Simulation summary

| formula | case | theory | remark | bond length Mo-O [Å] | shortest bond length Mo-Mo [Å] | longest bond length Mo-Mo [Å] | bond length Mo-O (to the adsorbate) [Å] |
|---|---|---|---|---|---|---|---|
| Mo(110) with half a monolayer of O adsorbed at three-fold hollows in a (2×1) pattern | surface Mo atom (bonded to O and 10 Mo, and to O of the adsorbate; 1.2 Å below the adsorbate-free surface's top heavy atom; one of 2 alike) beside reacted N2O (split into N2 (on Mo) and O (on Mo)), coverage 0.89 per nm² | r²SCAN+rVV10 | other products may be lower | 2.05 | 2.62 | 3.16 | 2.00 |